| compound | space group | functional | magnetic moment [μ_B/atom] |
|---|---|---|---|
| LaInGeO | P4/nmm | r2SCAN | 0.00 |
| calcite-type InBO<sub>3</sub> | R-3c | r2SCAN | 0.00 |
| Ba<sub>4</sub>H<sub>4</sub>ICl<sub>3</sub> | P4mm | r²SCAN+rVV10 | 0.00 |
| RbNa2Ag3P2 | R-3m | optB86b-vdW | 0.00 |
| HfNbB<sub>4</sub> | P6/mmm | r2SCAN | 0.00 |
| BeSbHBO<sub>4</sub>(OH) | P1 | r²SCAN+rVV10 | 0.00 |
| RbICl<sub>2</sub> | Pnma | r²SCAN+rVV10 | 0.00 |
| Na<sub>2</sub>LiVO<sub>4</sub> | Pc | r²SCAN+rVV10 | 0.00 |
| Nb<sub>5</sub>Ni<sub>4</sub>P<sub>4</sub> | I4/m | r²SCAN+rVV10 | 0.00 |
| TaSi<sub>2</sub> | I4/mmm | r²SCAN+rVV10 | 0.00 |
| Rb<sub>2</sub>GeAs<sub>2</sub> | Ibam | PBE | 0.00 |
| ScRhP | P6<sub>3</sub>/mmc | r2SCAN | 0.00 |